DFT results

r2SCAN gives KNd(CO3)2 (space group Pmn21) a density of 3.73 g/cm3.